Calculated properties

single-layer GeSe with the SnS-type structure, at -1% biaxial strain, uniform polarization reversal at fixed lattice, s is the path length over all atoms; r2SCAN+rVV10 (remark: not checked against measurements); polar cation displacement in the armchair direction at s = 0.17 Å 0.49 Å; polar cation displacement in the armchair direction at s = 0.36 Å 0.34 Å; polar cation displacement in the armchair direction at s = 0.57 Å 0.19 Å; polar cation displacement in the armchair direction at s = 0.85 Å 0.02 Å; polar cation displacement in the armchair direction at s = 1.05 Å 0.00 Å